1. Sn_Al at the Σ5 (310)[001] STGB of CsCl-type IrAl, substituting on the most compressed Al site, one solute atom per 0.85 nm²: r²SCAN (remark: not checked against measurements) segregation energy from a substitutional site in bulk IrAl (negative if bound) -0.72 eV